LaAlO$_3$ [#2] by r2SCAN meta-GGA → mean Bader basin volume (La) 19.4 Å³, mean Bader basin volume (Al) 3.6 Å³, mean Bader basin volume (O) 17.7 Å³
K$_6$InO$_4$ [#186] by r2SCAN meta-GGA → mean Bader basin volume (K) 21.8 Å³, mean Bader basin volume (In) 15.3 Å³, mean Bader basin volume (O) 20.3 Å³
TlBa$_2$(OH)$_7$ [#15] by r2SCAN meta-GGA → mean Bader basin volume (Tl) 16.1 Å³, mean Bader basin volume (Ba) 24.7 Å³, mean Bader basin volume (O) 17.2 Å³, mean Bader basin volume (H) 2.4 Å³
LaMg$_6$Ga$_2$ [#123] by r2SCAN meta-GGA → mean Bader basin volume (La) 25.5 Å³, mean Bader basin volume (Mg) 16.9 Å³, mean Bader basin volume (Ga) 39.0 Å³
BaSnI$_4$ [#12] by r2SCAN+rVV10 → mean Bader basin volume (Ba) 29.4 Å³, mean Bader basin volume (Sn) 25.9 Å³, mean Bader basin volume (I) 54.1 Å³
Fe$_9$O$_{10}$ [#2] by r2SCAN+U → mean Bader basin volume (Fe) 8.8 Å³, mean Bader basin volume (O) 11.9 Å³
LaCoIn2Te [P4/mmm] by r2SCAN+rVV10 → mean Bader basin volume (La) 22.9 Å³, mean Bader basin volume (Co) 16.0 Å³, mean Bader basin volume (In) 23.6 Å³, mean Bader basin volume (Te) 39.7 Å³
CaRu3O12 [R3c] by r2SCAN meta-GGA → mean Bader basin volume (Ca) 12.5 Å³, mean Bader basin volume (Ru) 12.2 Å³, mean Bader basin volume (O) 18.8 Å³
C$_6$H$_6$N$_2$O$_4$S [#4] by r2SCAN+rVV10 → mean Bader basin volume (C) 10.8 Å³, mean Bader basin volume (H) 4.8 Å³, mean Bader basin volume (O) 16.8 Å³, mean Bader basin volume (N) 11.6 Å³, mean Bader basin volume (S) 5.5 Å³
Ca2ScPt4Al3 [P-4m2] by r2SCAN meta-GGA → mean Bader basin volume (Ca) 13.8 Å³, mean Bader basin volume (Sc) 11.1 Å³, mean Bader basin volume (Pt) 32.8 Å³, mean Bader basin volume (Al) 8.2 Å³
TiCoIrZn [#216] by r2SCAN meta-GGA → mean Bader basin volume (Ti) 8.8 Å³, mean Bader basin volume (Co) 12.8 Å³, mean Bader basin volume (Ir) 20.6 Å³, mean Bader basin volume (Zn) 10.9 Å³
LaScMn$_2$Si$_2$C [#8] by r2SCAN meta-GGA → mean Bader basin volume (La) 20.4 Å³, mean Bader basin volume (Sc) 11.9 Å³, mean Bader basin volume (Mn) 13.1 Å³, mean Bader basin volume (Si) 22.0 Å³, mean Bader basin volume (C) 15.0 Å³